Simulation summary

rev-vdW-DF2 gives the reaction AlH2(N(CH3)3)* → AlH2* + N(CH3)3* on Al/Ir-terminated IrAl(110) (remark: this method missed its lab check; a bond is so stretched that an adsorbate may be little more than its pieces; only an estimate, as no saddle converged) an activation energy from the adsorbed reactant of 0.87 eV.

rev-vdW-DF2//r2SCAN+rVV10 predicts that the reaction ZrCl3* + F* + HCl(g) → ZrCl4* + HF(g) at a top Zr atom (originally bonded to 6 F) on (100) face of β-ZrF4 (A = 1.54 nm² per surface cell) (remark: not checked against measurements; a state may be metastable) has a ligand-uptake reaction energy of 0.76 eV.

RPBE + a Boltzmann size-effect model gives CaC2-type YC2 (orientation-averaged, single crystal, diffuse surface scattering (p = 0)) (remark: not checked against measurements; its bulk resistivity comes from a calculation that missed its lab check) a resistivity at 295 K for a film thickness of 5 nm of 28.7 uOhm cm, a resistivity at 295 K for a film thickness of 10 nm of 23.2 uOhm cm, a resistivity at 295 K for a film thickness of 20 nm of 20.5 uOhm cm and a resistivity at 295 K for a film thickness of 50 nm of 18.9 uOhm cm.

rev-vdW-DF2 predicts that aniline adsorbed on bare Pt(111) (coverage 0.94 per nm², intact) (remark: the same calculation in r2SCAN+rVV10 missed its lab check) has an adsorbate binding energy Eb (more negative = stronger binding) of -2.25 eV.

r2SCAN+rVV10 predicts that the reaction MoO2Cl2 → MoOCl2* + O* at a full inhibitor layer of butanal (bound by butanal → C4H7O* + ½ H2; 4.0 per nm²) on clean (110) surface of tungsten (slab cell with a surface area of 1.48 nm²) (remark: not checked against measurements; the inhibitors move aside, over an unknown barrier) has an ETS − E(separated reactants) of -2.08 eV, a shift of the transition-state energy by the inhibitor, inhibited less uninhibited surface, each at its best site of 2.94 eV and a reaction energy from the separated reactants to the adsorbed products of -2.19 eV.

scalar-relativistic PBE0 gives an isolated system of one neutral germanium atom and one neutral lead atom (ΔE = E_pair − ΣE_atom, lowest electronic state identified) (remark: not checked against measurements) an interaction energy at a separation of 0.8 Å of 578.7 eV, an interaction energy at a separation of 0.9 Å of 354.7 eV and an interaction energy at a separation of 1 Å of 218.6 eV.

transition-state theory on HSE06-D3(BJ)//r2SCAN+rVV10 predicts that the reaction Al(CH3)3(g) + H* → Al(CH3)2* + CH4(g) (exchange with a surface group; the molecule's C atom bonds to the surface group's H atom, and the rest of the molecule stays on the surface) at a surface N adatom on H-covered GaN(0001)-(2×2) surface with N adatoms (lateral cell area of 1.05 nm²) (remark: not checked against measurements; a lower path may exist) has a common logarithm of the barrier-crossing frequency per free site, in s⁻¹, from the gas at 1 Torr and 700 °C of 1.4, a common logarithm of the barrier-crossing frequency per free site, in s⁻¹, from the gas at 1 Torr and 900 °C of 1.3, a common logarithm of the barrier-crossing frequency per free site, in s⁻¹, from the gas at 1 Torr and 1100 °C of 1.3, a log k (base 10, s⁻¹) referenced to the adsorbed state, T = 700 °C of 7.9, a log k (base 10, s⁻¹) referenced to the adsorbed state, T = 900 °C of 8.7 and a log k (base 10, s⁻¹) referenced to the adsorbed state, T = 1100 °C of 9.3.

ωB97X-D3(BJ) gives MoO2I2 + HCl → MoO(OH)ClI2 (addition, gas phase) a ΔS_rxn at 298 K and 1 bar of -135.5 J/(mol K) and a zero-point vibrational energy contribution to the heat of reaction of 13.0 kJ/mol.